Computed values

r2SCAN predicts that a Ga atom (bonded to 5 O; 3.17 Å from the defect) at an O vacancy (charge +2; the missing O was bonded to 2 In, 1 Ga and 1 Zn; nearest metals In at 2.3 Å, In at 2.3 Å, Zn at 2.5 Å, Ga at 2.9 Å and Ga at 3.2 Å) in amorphous InGaZnO4 (remark: not checked against measurements; a learned potential made the glass; without the cell's charged background, about 0.2 eV higher per unit of positive charge; with the core hole its sign may differ) has an initial-state Ga 1s core-level binding energy shift relative to the Ga average in the defect-free film of 0.45 eV and a Ga 1s binding energy shift in the initial-state approximation, relative to the same atom without the defect of 0.12 eV. r2SCAN gives a Ga atom (bonded to 4 O; 3.79 Å from the defect) at an O vacancy holding two H (charge 0; as two H on metals; the missing O was bonded to 3 Ga; nearest metals Ga at 1.8 Å, Ga at 1.8 Å, Ga at 2.5 Å, Ga at 3.1 Å and Ga at 3.5 Å) in amorphous Ga₂O₃ (remark: not checked against measurements; a learned potential made the glass; with the core hole its sign may differ) an initial-state Ga 1s core-level binding energy shift relative to the Ga average in the defect-free film of 0.20 eV and a Ga 1s binding energy shift in the initial-state approximation, relative to the same atom without the defect of 0.10 eV.